crystal  space group  measured  method  calculated bandgap energy [eV]
La2FeAlO6  R-3  -  r2SCAN+U  2.67
SnCsS₃  P-1  band gap 2.44 eV (triclinic)  DD-r2SCANH with spin-orbit coupling  3.61
Hg₇FeAs₈P₈  P1  -  r2SCAN+rVV10  0.00
FeB₂ (iron diboride)  Pnma  -  r2SCANh  1.07
Sc₂TeO₆ (scandium tellurate)  P321  -  HSE06+D3  5.13
ZnCaO₂  Pnma  -  r2SCANh  3.56
Ca2GeO4  Fd-3m  -  G0W0 with spin-orbit coupling  5.24
K2PdF5  Cmcm  -  r2SCAN+rVV10  1.24
MoMnSr₂O₆  P2₁/c  -  HSE06  1.88
Sr₁₆Mn₇GeMo₈O₄₈  P-1  -  r2SCAN+U  0.56
Ti₂Pb₃O₇  I4/mmm  -  HSE06  2.65
Ta₁₁Li₆₀PO₆₀  C2/m  -  HSE06  5.22
CdCu₂GeSe₃S  Cm  -  r2SCAN+rVV10  0.32
Pb₂TeS  R-3m  -  HSE06  0.96
InAg₂BS₄  I-4  -  HSE06  2.17
HgCa₂  Pnma  -  r2SCAN  0.00
Cs₂Ga₃As₅O₁₈  C2/c  -  HSE06  4.83
TaTlSe₃  Pnma  -  HSE06  0.63
MnBe₇Ag₁₆Ge₈S₃₂  I-4  -  r2SCANh  2.47
kesterite SnBeCu₂Se₄  -  -  r2SCAN  0.48
LaCuTeS  P21/c  -  HSE06  1.05
Cd₄HgS₅  R3m  -  HSE06  1.51
Sc₂CS  P6₃/mmc  -  HSE06  0.37
SnPtGd  P-62m  -  r2SCAN  0.00